DFT results

evGW0@r²SCAN gives AgCuMgSnTe4 [I-4] (under uniaxial strain of +2% in the [001] direction, other dimensions fixed) a calculated bandgap energy of 0.58 eV.
HSE06 predicts that NaLuPoTe [R3m] (1/1 superlattice) has a calculated bandgap energy of 1.75 eV.
r²SCAN+rVV10 gives V2S5 [P21/m] (+0.5% biaxial strain in the (001) plane) (remark: doubtful: so small a gap may close between the k-points) a calculated bandgap energy of 0.02 eV.
SCAN+rVV10 predicts that Ti2TaSi6 (titanium tantalum silicide) [C222] has a calculated bandgap energy of 0.00 eV.